Calculations on ScAg₂Si₂ [I4/mmm] with LDA (remark: doubtful: it includes the strain energy of another functional's geometry) yield an enthalpy of formation of -0.32 eV atom⁻¹.